Calculated properties

reaction cyclo[CH(Si)CHCHCHCH]* → (Cp)* + Si* on Si-terminated Mo5Si3(110)
functional: harmonic transition-state theory on RPBE//rev-vdW-DF2
base-10 logarithm of the forward reaction rate constant in s⁻¹ at 200 °C: 4.4
base-10 logarithm of the forward reaction rate constant in s⁻¹ at 300 °C: 6.0
base-10 logarithm of the forward reaction rate constant in s⁻¹ at 400 °C: 7.1
log10 of the reverse reaction rate per site in s⁻¹ at unit coverages and 300 °C: 10.4

amorphous Ga-Zn mixed oxide with a molar Ga-to-Zn ratio of 2:1, O atom (bonded to 2 Ga and 1 Zn at 1.83 to 1.96 Å), quenched, defect-free, sample ID 5
functional: HSE06 on r²SCAN geometries
remark: such values missed their lab check; a learned potential made the glass
¹⁷O quadrupole coupling constant (C_Q): 5.40 MHz

HO₂⁻-mediated Si–H bond oxidation of the SiGe model cluster Si(GeH₃)F₂–H in aqueous solution, stepwise oxidative pathway, 1 M etchant, 3 added explicit waters
functional: ωB97M-V/SMD//B3LYP-D4
remark: this method missed its lab check; probably too high, as this functional overestimates saddles with a long O-O bond
gas-phase electronic term ΔE‡_gas of the Gibbs energy of activation at 25 °C: 73.6 kJ/mol
continuum solvation contribution to the Gibbs energy of activation at 25 °C: 13.8 kJ/mol
ZPE contribution to ΔG‡ at 25 °C: -10.8 kJ/mol
thermal contribution to the activation enthalpy (excluding zero-point energy) at 25 °C: 0.1 kJ/mol
contribution of the entropy of activation to ΔG‡ at 25 °C (−TΔS‡): 2.5 kJ/mol

amorphous indium gallium zinc oxide with an atomic ratio of In:Ga:Zn = 3:2:1, O atom (bonded to 2 In, 1 Ga and 1 Zn; 2.84 Å from the defect) at interstitial H (charge +1; as a hydroxyl; nearest metals Ga at 2.4 Å, In at 2.6 Å, Ga at 2.7 Å, Ga at 3.1 Å and Ga at 3.2 Å)
functional: LAK on r²SCAN geometries
remark: such values missed their lab check; a learned potential made the glass; includes a lasting rearrangement of the glass
¹⁷O quadrupole coupling constant (C_Q): -2.35 MHz

a Si dangling bond (backed by two O and one Ge) near the interface of SiO2 on Ge(001), 1.1 Å into the amorphous SiO2 from interface 2, total charge 0, reaction: Si• + HCl → Si-Cl + H
functional: LC-ωPBE
remark: one path at one site in one model; the products have a lower arrangement; not checked against measurements
reverse energy barrier: 0.28 eV
energy change of the reaction (products minus reactants): -0.09 eV

GaN, native N interstitial neighboring a Fe dopant on a Ga site, charge -1, spin 3/2, about Cs symmetry, nucleus: Ga with 4 N at 1.91 to 1.98 Å, 3.24 Å from the atom with the most spin, mean of 2 alike
functional: r²SCAN on HSE06 geometries
remark: the isotropic part lacks core polarization; in a test radical the isotropic part was over 25% off the all-electron value
⁶⁹Ga isotropic hyperfine coupling: 7.21 MHz
Ga-69 dipolar hyperfine constant A_dip (A∥ = A_iso + 2A_dip): 0.74 MHz

H at an interstitial site in amorphous In-Si oxide (In:Si = 5:1 at. ratio)
functional: HSE06
remark: a learned potential made the glass; the activation energy is too high, to judge by measurements on In-Ga-Zn oxides
std. dev. over samples of the long-range hopping barrier from the deepest site, charge +1: 0.19 eV

CoH(PF₃)₄* → CoH(PF₃)₃* + PF₃* on Co/Si-terminated CoSi(100) with 14.1 Si/nm² preadsorbed, in-plane cell area 1.56 nm²
functional: rev-vdW-DF2
remark: this method missed its lab check on clean surfaces' barriers; the clean surface's value is doubtful
ΔETS relative to the clean surface (gas-phase reference for both): 0.87 eV

gas-phase formation of Sn(PH₂)Cl₃ and HCl from SnCl₄ and PH₃ by protonolysis
functional: r²SCAN-D4//ωB97X-D3(BJ)
reaction enthalpy ΔHr (298 K): 22.3 kJ/mol

single palladium solute atom on a substitutional site 2.2 Å below the (110) surface of niobium
functional: BEEF-vdW on rescaled rev-vdW-DF2 geometries
remark: the same calculation in rev-vdW-DF2 missed its lab check on pure metals
substitution energy of Pd for Nb relative to bulk Pd and bulk Nb: -0.20 eV
E_seg (vs. equivalent site 4.6 Å deep, negative when this site is preferred): 0.54 eV

gaseous AsO2H, name: hydridodioxoarsenic
functional: G0W0@ωB97X-D3(BJ)//ωB97X-D3(BJ)
remark: not checked against measurements
IE of occupied level 5, numbered from the top with degenerate levels merged: 20.2 eV
IE of occupied level 6, numbered from the top with degenerate levels merged: 29.9 eV
IE of occupied level 7, numbered from the top with degenerate levels merged: 31.1 eV

substitutional Ru at the Ni site 1.4 Å below the Al-terminated NiAl(100) surface
functional: r²SCAN+rVV10 on rescaled rev-vdW-DF2 geometries
remark: the same calculation in rev-vdW-DF2 missed its lab check on pure metals; the clean slab may be magnetic
formation energy of substitutional Ru on the Ni site, referenced to solid Ru and ferromagnetic solid Ni: -0.34 eV

single H trapped at an O vacancy in amorphous In–Y–O with an In:Y cation ratio of 5:1, mean over sites, Fermi level at the conduction band minimum, against ½O₂ and ½H₂
functional: r2SCAN
remark: a learned potential made the glass; not checked against measurements; some of its traps are shallow in r2SCAN, and may ionise in a larger cell
formation energy in charge state -1: 5.03 eV

layered hexagonal phase of ZnO with aluminum on 4.17% of the cation sites and a compensating cation-vacancy concentration of 2.08% of those sites, constrained to stay flat, no applied stress, one SQS realization with cell contents Zn₄₅Al₂O₄₈
functional: PBEsol
a-axis lattice constant: 3.402 Å
c-axis lattice parameter: 4.467 Å

an antiparallel bilayer of GaSe-type InS on ZrSe2 in AbC AccA stacking, sites lettered from the bottom, anions in capitals, strained to a common lattice
functional: r²SCAN+rVV10
remark: not checked against measurements
Γ-point valence band edge referenced to the upper vacuum level: -6.100 eV
projected weight of the highest-energy valence band state on layer 1 from the bottom: 100 %
projected weight of the highest-energy valence band state on layer 2 from the bottom: 0.00 %
EC(M) − E_vac,top: -5.170 eV
contribution of layer 1 from the bottom to the conduction band minimum: 99 %
contribution of layer 2 from the bottom to the conduction band minimum: 1 %

CdTe, F dopant on a Te site, charge -1, C2v symmetry, local vibrational mode: the 2nd highest of 2
functional: r2SCAN
remark: may lie within the host's longitudinal optical band
KE(defect F)/KE(mode): 0.38
higher of the kinetic energy distribution (KED) fractions for the 2 cadmium atoms 2.21 Å from the defect's fluorine: 0.18
fraction of the mode's kinetic energy on a Cd atom 2.21 Å from the defect's F atom (smaller fraction of 2 such atoms): 0.18
fractional contribution of a nearby cadmium atom to the kinetic energy of the mode (greater of 2 such contributions): 0.04
mode kinetic energy fraction on the smaller contributor of 2 nearby Cd atoms: 0.04
angle between ⟨100⟩ and the displacement of the defect F atom: 1 degrees

h-BN (P6₃/mmc, no. 194), N-on-B antisite defect neighboring a B-on-N antisite defect, at the measured lattice, charge +1, spin 1/2, about Cs symmetry, nucleus: N with 3 B at 1.41 to 1.46 Å, 2.92 Å from the atom with the most spin
functional: PBEsol on HSE06 geometries
isotropic ¹⁴N hfcc: 1.20 MHz
¹⁴N anisotropic hyperfine constant b (A∥ = a + 2b): 3.10 MHz
quadrupolar coupling constant CQ for nitrogen-14: -1.09 MHz
spin-up minus spin-down electron count in the atom's Voronoi cell: 0.061 electrons

amorphous indium gallium zinc oxide with an atomic ratio of In:Ga:Zn = 2:1:2, O atom (bonded to 1 In, 1 Ga and 1 Zn; 2.90 Å from the defect) at an O vacancy holding two H (charge 0; as two H on metals; the missing O was bonded to 1 In, 1 Ga and 1 Zn; nearest metals Ga at 1.7 Å, Zn at 2.1 Å, In at 2.2 Å, Zn at 3.4 Å and Ga at 3.5 Å)
functional: LAK on r²SCAN geometries
remark: such values missed their lab check; a learned potential made the glass
¹⁷O quadrupole coupling constant (C_Q): 4.14 MHz

NH₂/NH-terminated β-Si₃N₄(0001) (6.0 and 6.0 nm⁻², respectively), reaction N-SiH2(NHtBu)* + H → N-SiH(NHtBu)* + H2 (hydrogen abstraction by a radical; following N-H* + SiH2(NHtBu)2 → N-SiH2(NHtBu)* + tBuNH2; the grafted Si is bonded to one NH of the surface), in-plane supercell area of 1.50 nm²
functional: r²SCAN+rVV10
highest occupied level of the slab relative to the vacuum level before the reaction: -4.35 eV
vacuum-referenced LUMO level of the slab prior to the reaction: -0.59 eV
Δμz per cell at the TS relative to the surface before reaction (z along the outward normal): -0.01 e Å

Ge (Fd3̄m, no. 227), interstitial Na at the full screw dislocation core, Burgers vector 1/2⟨110⟩, line along ⟨110⟩, core structure: glide set, reconstructed with a double period, one defect per 16.1 Å of line
functional: r2SCAN
remark: this method missed its lab check in Si; the clean core has a lower form, which was corrected for
binding energy to the dislocation (positive = attractive) at a Fermi level 0.05 eV above the VBM: 1.10 eV
binding energy to the dislocation (positive = attractive) at a Fermi level 0.15 eV above the VBM: 1.10 eV

A-type La₂O₃, Sr dopant on a La site neighboring a N dopant on an O site, charge +3, at a 4-fold site of O, C1 but nearly Cs symmetry, local vibrational mode: the 3rd highest of 3, mostly of atoms other than the defect's N
functional: HSE06 at r²SCAN's lattice
remark: its lab check passed, but had no case like this
harmonic wavenumber: 676 1/cm

adlayer of EtCp on Al-terminated Ni2Al3(10-11), in-plane cell area 1.93 nm²
functional: rev-vdW-DF2
remark: a forced packing, past saturation
work function at an adsorbate density of 4.7 nm⁻²: 3.97 eV
mean atoms-in-molecules (Bader) net charge per adsorbate at 4.7 per square nanometre: -1.00 e

step Mo(N(CH₃)₂)3(NH₃)* -> Mo(N(CH₃)₂)3(NH₂)* + H* on the Mo/N-terminated β-Mo₂N(001) slab
functional: rev-vdW-DF2
remark: this method missed its lab check; the barrier may be too low, as DFT didn't follow the whole path
forward barrier Ea,fwd, referenced to the adsorbed reactant: 1.04 eV

amorphous In-Ga-Zn oxide (In:Ga:Zn = 3:1:2), Ga atom (with a share of the trapped electrons; neighbours O at 1.87, 1.88 and 1.91 Å; nearest metal In at 2.73 Å; 2.6 Å from the defect) at interstitial H (charge -1; as a hydroxyl; nearest metals Ga at 2.6 Å, In at 2.7 Å, In at 2.7 Å, Zn at 2.8 Å and Zn at 2.8 Å)
functional: HSE06 on r²SCAN geometries
remark: such values missed their lab check; a learned potential made the glass; metals trap two of the electrons, and in HSE06 such forms are almost never as stable as charge +1; includes a lasting rearrangement of the glass
⁷¹Ga quadrupolar coupling constant C_Q: 17.2 MHz
electric-field-gradient (EFG) asymmetry η: 0.29